Computed values

* pristine (0001) facet of β-phase Si3N4, surface Si atom (bonded to 3 N, and to Cl of the adsorbate; 0.3 Å below the adsorbate-free surface's top heavy atom) beside the adsorbed product of the step SiCl3* → SiCl2* + Cl* (earlier: Si2Cl6 dissociates at its bond to SiCl3; SiCl3 = trichlorosilyl), coverage 0.67 per nm²: r2SCAN on r2SCAN+rVV10 geometries (remark: the surface is metastable, as it has a lower form; the product may have lower forms) Bader charge of Si (ground state) 2.98 e, Bader charge of Si (with the core hole, counting its charge) 2.76 e
* bare Si(100), with buckled dimers (p(2×2)), surface Si atom (bonded to 3 Si, and to Si of the adsorbate; 0.4 Å below the adsorbate-free surface's top heavy atom) beside reacted SiH2(NEt2)2 (split into C4H12NSi (on Si) and C4H10N (on Si)), coverage 0.42 per nm²: r2SCAN on r2SCAN+rVV10 geometries (remark: other products may be lower) Bader charge of Si (ground state) 0.01 e, Bader charge of Si (with the core hole, counting its charge) -1.49 e